formula & space group & theory & result \\
\hline
InS & Pnnm & DD-RSH-CAM with spin-orbit coupling & calculated minimum direct energy gap less the fundamental gap with the dielectric-dependent range-separated hybrid DD-RSH-CAM 0.34 eV \\
BaGeF6 & R-3m & HSE & calculated band gap 8.56 eV \\
GdRb3Br6 & C2 & r²SCAN+U, at the ground state's structure & estimated depth of the Ce³⁺ 5d level below the conduction band edge 0.98 eV \\
Ho4Ni3Zn & Pmm2 & r²SCAN & formation energy from the elements -0.41 eV atom⁻¹ \\